Calculated properties

We ran GFN1-xTB (tight binding) on Ti4HfN5 [Immm] (+1.2% shear deformation between [010] and [001]) and found that its strain energy Es is 0.419 meV per atom and its τ is 1.194 GPa.